Computed values

H-decorated Mg_In defect in the near-interface region of a-Al2O3 on bixbyite In2O3(001), 3.8 Å into the bixbyite In2O3 from interface 1 by r²SCAN (remark: one site in one model; not checked against measurements) -> binding energy (positive if bound) relative to interstitial H 7.3 Å into the bixbyite In2O3 (Fermi level at the VBM of bixbyite In2O3) 0.24 eV, binding energy (positive if bound) relative to interstitial H 7.3 Å into the bixbyite In2O3 (Fermi level at mid-gap of bixbyite In2O3) 0.62 eV, binding energy (positive if bound) relative to interstitial H 7.3 Å into the bixbyite In2O3 (Fermi level at the CBM of bixbyite In2O3) 0.62 eV